WC run on orthorhombic Zn2NiCoSc2 (Pmna) finished: N(E) within ~0.4 eV of E_F = 0.811 states/eV per atom